Calculations on BaEu₂Cu₆Al₃ (space group C2/m, No. 12) (+3.6% biaxial strain in the (010) plane, other dimensions held) with DFT-r2SCAN yield a DOS within ~0.4 eV of EF of 1.277 states/eV per atom, a spin polarization near the Fermi level of 63.67 % and a maximum local spin moment of 6.548 μB.